Computed values

| formula | method | result |
|---|---|---|
| gas-phase ligand exchange Rh(EtCp)(CO)2 + AlCl3 → RhCl(CO)2 + Al(EtCp)Cl2 | ωB97X-D3(BJ) | newly formed Rh–Cl bond distance in product 1 2.24 angstrom; MBO of the newly formed Rh–Cl bond in product 1 0.84; partial atomic charge (Hirshfeld) on Rh in product 1 0.27 e; length of the newly formed Al–C bond in the second product 2.18 angstrom; Al–C Mayer bond order in the second product (new bond) 2.16; Hirshfeld charge at the Al center of the second product 0.45 e |
| the gas-phase ligand exchange RhH2Cl + BH3 → RhH3 + BH2Cl | ωB97X-D3(BJ) | reacting Rh-Cl bond length in reactant 1 2.18 angstrom; Mayer bond order (MBO) of the reactive Rh–Cl bond in the first reactant 1.04; Hirshfeld charge q_Rh in reactant 1 0.34 e; bond distance d(B–H) (reactant 2, reacting bond) 1.20 angstrom; Mayer bond order of the second reactant's reacting boron–hydrogen bond 0.98; Hirshfeld charge of the boron atom in the second reactant 0.18 e |